DFT results

## a free-standing (010) film of 6 cation layers cut from monoclinic (P21/c) Hf0.5Zr0.5O2, Hf and Zr in alternate planes, with 3 H2O taken up on each face per 27 Å² cell
r2SCAN+rVV10 results
remark: not checked against measurements; some molecules are loosely bound and turn easily; sensitive to the arrangement of H; the k-mesh can miss a band edge
ionization energy of the surface with the higher vacuum level: 5.86 eV
depth of the valence band maximum below the lower of the two surface vacuum levels: 5.79 eV
EEA on the high-vacuum-level side of the film: 1.44 eV
electron affinity Eea of the termination with the lower vacuum energy: 1.37 eV
calculated bandgap (counting any surface states): 4.42 eV